Computed values

Crystal; Symmetry; System; Theory; Remark; Result
amorphous InGaZnO4 (cooled at 3 K/ps); -; O atom (bonded to 3 In and 1 Zn at 1.97 to 2.29 Å), defect-free, quenched sample 4; r2SCAN; "such values missed their lab check; a learned potential made the glass"; "NQCC C_Q for ¹⁷O -1.57 MHz; EFG tensor asymmetry 0.75"
decomposition of adsorbed SiICH3 to adsorbed SiCH3 and adsorbed I on the silicon-terminated (10-11) face of hexagonal MoSi2; -; -; rev-vdW-DF2; "not checked against measurements; the surface itself rearranges"; ΔEr (each adsorbed species calculated separately) -0.59 eV
zincblende InP; F-43m, #216; bismuth incorporated on the phosphorus sublattice, defect conc. 1E20/cm³, charge 0; r2SCAN + T-matrix and Boltzmann transport; this method missed its lab check; "average rate of phonon scattering by defects at 0.5 THz from bond-stiffness changes alone 0.013 ns⁻¹; average rate of phonon scattering by defects at 1 THz from bond-stiffness changes alone 0.41 ns⁻¹; average rate of phonon scattering by defects at 1.5 THz from bond-stiffness changes alone 24 ns⁻¹; average rate of phonon scattering by defects at 2 THz from bond-stiffness changes alone 47 ns⁻¹; average rate of phonon scattering by defects at 3 THz from bond-stiffness changes alone 29 ns⁻¹"
wurtzite AlN with 18.8% Mg on the cation sublattice compensated by V_N on 6.25% of N sites; -; 0 GPa, Al39Mg9N45 quasirandom supercell, single configuration, one polar domain; PBEsol; not checked against measurements; "33 component of the piezoelectric stress tensor e 1.98 C/m²; 31 component of the piezoelectric stress tensor e -0.58 C/m²; 15 component of the piezoelectric stress tensor e -0.34 C/m²; e31,f piezoelectric coefficient of a substrate-clamped film -1.46 C/m²"
gas-phase reaction RuF3 → RuF2 + F; -; -; CCSD(T)//PBE0-D3(BJ); "not checked against measurements; spin-orbit coupling is treated only roughly"; enthalpy change for the reaction at 298 K 300.2 kJ/mol
MeOH adsorbed on fluorinated α-Al2O3(0001), with 15.3 bridging F per nm²; -; molecular adsorption, coverage 0.73 nm⁻²; rev-vdW-DF2//r2SCAN+rVV10; not checked against measurements; adsorption energy, defined as E(adsorbate/surface) − E(surface) − E(free adsorbate) -0.19 eV
Co(CO)3(a) → Co(CO)2(a) + CO(a) on the cobalt (0001) surface; -; -; harmonic transition-state theory on RPBE//rev-vdW-DF2; "a ligand is bound by another atom than usual; the program warned about an electronic state"; "log10(kf/s⁻¹) at 200 °C 9.3; log10(kf/s⁻¹) at 300 °C 9.9; log10(kf/s⁻¹) at 400 °C 10.2"
C2H6* → C2H5* + H* on the Si-terminated NbSi2(10-12) surface; -; -; harmonic transition-state theory on RPBE//rev-vdW-DF2; the reactant is unbound in this method, so this means little; "log10(kf/s⁻¹) at 200 °C -2.7; log10(kf/s⁻¹) at 300 °C -0.4; log10(kf/s⁻¹) at 400 °C 1.3"